hydroxylated m-ZrO₂(1̄11) slab with 4.5 bridge-bonded OH per nm² of surface, surface O atom (bonded to H and Zr, and to Hf of the adsorbate; 0.9 Å above the adsorbate-free surface's top heavy atom) beside intact adsorbed HfI4, adsorption density 0.75 nm⁻²
functional: r2SCAN ΔSCF on r2SCAN+rVV10 geometries
remark: its lab check passed, but had no case like this; a bond of the surface opens
E_B(O 1s) (adsorbate-free surface E_vac = 0, calibrated to one experimental line): 536.39 eV
O 1s core-level shift with respect to the substrate line: 1.73 eV
O 1s BE shift from the substrate line (initial-state part only): 0.85 eV
final-state contribution to the O 1s core-level shift relative to the substrate peak: 0.88 eV